## bare W(100), recoil ejection of W from the surface, kick 25° from the outward normal at a random open azimuth to the W atom, which has 9 W-W bonds to the surface and is outermost, 0.80 nm² cell at 0 K, one trajectory after a recoil of 13.4 eV
r2SCAN molecular dynamics results
peak retarding force on the recoiling tungsten atom: 3.47 eV/Å
upward shift of the tungsten atom where the force is largest: 0.74 Å
polar ejection angle θ as the W clears the surface: 72 degrees
parallel kinetic energy E∥ of W on clearing the surface: 3.82 eV
instantaneous kinetic energy of the substrate atoms as the W breaks clear: 0.96 eV
greatest atomic displacement in the substrate at the instant the recoiling W escapes: 0.37 Å